First-principles data

We ran HISS on N on O's site with added H near the interface of amorphous SiO2 on amorphous InGaZnO4 (6.5 Å into the amorphous InGaZnO4 from interface 1) (remark: one site in one model; a metastable level in HSE06; the same calculation in HSE06 missed its lab check) and found that its +1/0 trap level above the valence band edge of amorphous InGaZnO4 is 1.54 eV.
When O-site N near the a-Al2O3/a-InGaZnO4 interface (0.2 Å into the amorphous InGaZnO4 from interface 1) is calculated with r2SCAN (remark: one site in one model; the glass itself may hold the carrier; includes a wider rearrangement of the stack; its depth differs with its charge; the same calculation in HSE06 missed its lab check), the +5/0 trap level above the valence band edge of amorphous InGaZnO4 is 1.32 eV and the +4/-1 trap level above the valence band edge of amorphous InGaZnO4 is 1.16 eV.
We ran r2SCAN on interstitial O near the interface of amorphous HfO2 on amorphous InGaZnO4 (3.8 Å into the amorphous HfO2 from interface 1, bonded to 3 Hf at charge +2, bonded to 1 Ga + 2 Hf + 1 In at charge -2) (remark: one site in one model; one charge is only metastable; the defect moves or rebonds away from this site; the same calculation in HSE06 missed its lab check) and found that its 0/-1 trap level above the valence band edge of amorphous InGaZnO4 is 1.89 eV.